DFT results

Compound; System; Functional; Remark; Mean Hf polar displacement along the a axis [Å]; Average Hf polar off-centering along b [Å]; Average polar displacement of Hf along c [Å]; P_ion (formal charges) [μC cm⁻²]
perovskite SrHfO3 with 1 In substituting for Hf and 1 H interstitial per 8 formula units; most favorable arrangement found, cell and ions relaxed, space group P1, referred to pseudo-cubic axes a ≤ b ≤ c; DFT-PBEsol; "not checked against measurements; includes local shifts around the defects"; 0.009; 0.004; 0.017; 2.1